Formula  Space group  System  Method  Remark  Result
α-quartz silicon dioxide  #154  C at the Si position, charge -1, spin 1/2, about C1 symmetry, nucleus: O with 1 C at 1.36 Å and 1 Si at 1.63 Å, 1.36 Å from the atom with the most spin, the higher in isotropic coupling's size of 2 such  hybrid DFT (HSE06)  this charge is never the stable one  net p spin on the atom (in its PAW sphere) 0.061 electrons
amorphous InGaZnO4  -  O atom (bonded to 2 In, 1 Ga and 1 Zn at 1.91 to 2.41 Å), defect-free, quenched sample 3  r2SCAN with semicore states  such values missed their lab check; a learned potential made the glass  quadrupole coupling C_Q of ¹⁷O -2.24 MHz